## m-HfO₂, Si substitutional on Hf paired with a N interstitial, charge +1, C1 symmetry, atom: the defect's Si, with 3 O and 1 N as neighbours
DFT-r2SCAN results
Einstein frequency along the stiffest axis (all other atoms fixed): 700 cm⁻¹
Einstein wavenumber along the intermediate principal axis (all other atoms fixed): 600 cm⁻¹
Einstein wavenumber along the softest principal axis (all other atoms fixed): 571 cm⁻¹